First-principles data

Task: estimate the DFT (r2SCAN) result for PSeS (Fdd2).
Answer: density 2.88 g cm⁻³, formation energy with respect to competing phases 99 meV per atom and cohesive energy per atom 3.01 eV/atom

Task: estimate the r2SCAN+rVV10 result for TlOBr (R-3m).
Answer: volume per atom 20.4 Å^3/atom

Q: What does r2SCAN+U give for K2VBr4 (Cmmm) (remark: the magnetic order is undecided)?
A: The maximum local magnetic moment is 2.63 μB, the volume magnetization μ_0M is 0.14 T and the energy gain of the FM state over the most stable alternative spin configuration is 0.0 meV per magnetic atom.

Q: What does rev-vdW-DF2 give for TlLuHgSe3 (P-1)?
A: The net spin moment is 0.00 μB/atom.

Task: estimate the r2SCAN+rVV10 result for CsRb2LiCl4 (P4/mmm).
Answer: calculated band gap E_g 5.45 eV

Q: What does r2SCAN+D4 give for Zn2Sc2(CN2)5 (P-1)?
A: The net spin moment is 0.00 μB/atom.

Q: What does r2SCAN+U give for Fe3SbAs2O12 (P2/c)?
A: The formation energy from the elements is -1.56 eV/atom.

Q: What does DFT (r2SCAN) give for Y2CuSi3 (P6/mmm)?
A: The net spin moment is 0.00 μB/atom.

Q: What does DFT (r2SCAN) give for CoCN2 (P63/mmc)?
A: The density is 4.05 g cm⁻³, the formation energy with respect to competing phases is 108 meV per atom and the cohesive energy per atom is 5.38 eV/atom.

Q: What does r2SCAN+rVV10 give for Cs2Au3As2 (P-3m1)?
A: The compression modulus is 21 GPa.

Q: What does r2SCAN+rVV10 give for LaAgSb2 (P4/nmm)?
A: The volume per atom is 26.4 Å^3/atom.

Q: What does DFT (r2SCAN) give for Co2F7 (P1)?
A: The formation energy from the elements is -1.90 eV/atom.

Q: What does r2SCAN+rVV10 give for TlCl3 (P63/m)?
A: The net spin moment is 0.00 μB/atom.

Q: What does hybrid DFT (HSE06) give for NaLu2NbO6 (Pc)?
A: The formation energy from the elements is -3.10 eV/atom.

Q: What does r2SCAN+rVV10 give for ZrTiCl6 (C2)?
A: The maximum local magnetic moment is 1.22 μB, the volume magnetization μ_0M is 0.00 T and the energy gain of the FM state over the most stable alternative spin configuration is -7 meV per magnetic atom.

Q: What does DFT (r2SCAN) give for antiperovskite FeNi3N?
A: The volume per atom is 10.4 Å^3/atom.

Q: What does r2SCAN+U give for Sr3V2Re2O12 (P4/mmm)?
A: The maximum local magnetic moment is 1.03 μB, the volume magnetization μ_0M is 0.00 T, the absolute spin polarisation at the Fermi level is 0.0 % and the energy gain of the FM state over the most stable alternative spin configuration is -19 meV per magnetic atom.

Q: What does hybrid DFT (HSE06) give for SrCd(CO3)2 (R-3)?
A: The calculated minimum direct band gap is 6.09 eV.

Q: What does r2SCAN+rVV10 give for IrF3 (R-3c)?
A: The net spin moment is 0.00 μB/atom.

Q: What does r2SCAN+U give for KLaFe4O8 (P-31m)?
A: The volume per atom is 14.6 Å^3/atom.

Task: estimate the DFT (r2SCAN) result for La2O2Se (P-3m1).
Answer: density 6.20 g cm⁻³ and cohesive energy per atom 6.61 eV/atom

Q: What does r2SCAN+rVV10 give for LaFe2P2 (I4/mmm)?
A: The volume per atom is 16.7 Å^3/atom.

Q: What does r2SCAN+U give for NiTeO4 (Pnc2)?
A: The formation energy from the elements is -1.20 eV/atom.

Q: What does r2SCAN+U give for Be3MnO4 (P21)?
A: The net spin moment is 0.00 μB/atom.

Q: What does DFT (r2SCAN) give for ScBe2C2 (P63/mmc)?
A: The formation energy from the elements is -0.28 eV/atom.

Task: estimate the DFT (r2SCAN) result for Gd4Ni3Ru3Ga2 (C2/m).
Answer: volume per atom 17.0 Å^3/atom

Q: What does DFT (r2SCAN) give for RbPbF3 (P63)?
A: The calculated band gap E_g is 5.58 eV.

Q: What does DFT (r2SCAN) give for YMn4Au3 (P4/nmm)?
A: The volume per atom is 17.9 Å^3/atom.

Task: estimate the DFT (r2SCAN) result for K5NaP2 (P-6m2).
Answer: volume per atom 32.7 Å^3/atom

Q: What does G₀W₀@r2SCAN give for La2AlO3N (I4mm)?
A: The calculated minimum direct gap minus fundamental gap from G0W0, excluding exciton binding is 0.00 eV.

Q: What does r2SCAN+rVV10 give for MnO(OH)·H2O (P21)?
A: The volume per atom is 7.5 Å^3/atom.

Q: What does DFT (r2SCAN) give for BaPrNiO4 (Cmmm)?
A: The formation energy from the elements is -2.55 eV/atom.